First-principles data

Task: estimate the DFT-r2SCAN result for a Σ5(310) grain boundary in Mo with substitutional S at the loose site.
Answer: ΔE_seg per defect -2.44 eV, GB energy -0.653 J m⁻², grain boundary excess volume 1.07 angstrom and specific grain boundary resistance 1.244 fΩ m²

Task: estimate the PET-MAD (a learned potential) result for chemisorbed O on 1 ML Ni/Cu(111) strained by -2%.
Answer: oxygen adsorption energy (θ = 1/4 ML) -3.77 eV, E_ads(O) from 1/4 to 1/2 ML -2.70 eV, differential O adsorption energy from 1/2 to 1 ML -0.966 eV and perpendicular O–substrate stretch at θ = 1/4 ML 539 1/cm

Task: estimate the PET-MAD (a learned potential) result for a (10-11) grain boundary in ruthenium with fluorine occupying interstitial position 1.
Answer: ΔE_seg per defect -1.04 eV, GB energy -0.865 J m⁻² and grain boundary excess volume 0.847 angstrom

Task: estimate the PET-MAD (a learned potential, unrelaxed) result for substitutional As on Ge site 1 (3 Ti, 1 Ge and 1 Si neighbors) in the amorphous Ti0.50(Si,Ge)0.50 contact film on Si0.5Ge0.5 (sample 16).
Answer: ΔE_seg (bulk reference) -0.883 eV

Q: What does PET-MAD (a learned potential) give for the Cu Σ5(210) grain boundary with O at both interstitial site 1 and the loose substitutional site plus a vacancy at the tight site?
A: The ΔE_seg per defect is -1.14 eV, the GB energy is -1.54 J m⁻² and the grain boundary excess volume is 1.56 angstrom.

Task: estimate the a tunnelling model on r2SCAN (VASP, relaxed) result for Sn_Si at the a-Ti0.50Si0.50/Si contact (plane 4, site 8, 4 Si neighbours, wide sample 9).
Answer: log10 of the specific contact resistance in Ω cm² -9.15

Task: estimate the PET-OMATPES (a learned potential) result for the Co Σ5(210) GB with two B interstitials (sites 1 and 3).
Answer: ΔE_seg per defect -1.71 eV, GB energy -2.46 J m⁻² and grain boundary excess volume 0.853 angstrom

Q: What does PET-MAD (a learned potential, unrelaxed) give for B in a film-side void at the a-Ti0.50Si0.50/Si interface (sample 11, site 1, neighbors: 2 Ti)?
A: The ΔE_seg (bulk reference) is 0.485 eV.